At the transition-state theory on optB88-vdW//r2SCAN+rVV10 level, the reaction SiMe2(nBu)(NMe2) → C8H20NSi* + H* (by C-H scission; SiMe2(nBu)(NMe2) = butyl(dimethylamino)dimethylsilane) on bare Mo(110) (1.12 nm² cell, gas at 10 Pa) (remark: r2SCAN+rVV10 missed its lab check on sticking probabilities; crowded by its periodic images) shows an Arrhenius activation energy of the reaction from the adsorbed state at 250 °C of 0.38 eV, a log10[k(250 °C)/s⁻¹] for the adsorbed precursor state reacting of 8.9, a log10 kr (reverse reaction, kr in s⁻¹) at 250 °C of 1.0 and a log10 of the reactive sticking probability at 250 °C of 0.0.